crystal & case & method & remark & migration barrier of the pair of substitutional Pd and a vacancy on Rh sites (along [-101]) [eV] & migration barrier of the pair of substitutional Pd and a vacancy on Rh sites (along [1-21]) [eV] & migration barrier of the Pd interstitial or interstitialcy (along [-101]) [eV] & migration barrier of the Pd interstitial or interstitialcy (along [1-21]) [eV] \\
\hline
Pd diffusion along the coincidence interface of Rh(111) with O-terminated α-quartz SiO$_2$(0001) & 13:4 coincidence cell, rotation angle 13.9°, SiO$_2$ strained by -1.5% and -1.5% & PBEsol & the same calculation in r2SCAN missed its lab check; an idealized interface & 2.26 & 2.26 & 1.75 & 1.75 \\